Simulation summary

PBEsol ΔSCF on r2SCAN+rVV10 geometries predicts that a surface Ta atom (bonded to 5 N, and to Se of the adsorbate; 0.6 Å below the adsorbate-free surface's top heavy atom) beside reacted H2Se (split into HSe (on Ta) and H (on N)) on clean cubic TaN(100) in a distorted geometry (at a coverage of 0.65/nm²) (remark: its lab check passed, but had no case like this; the thin slab distorts; the surface is metastable, as it has a lower form; the slab is probably too thin, so it may be 0.4 eV off; other products may be lower) has a Ta 4f7/2 BE shift from the substrate signal of -0.24 eV.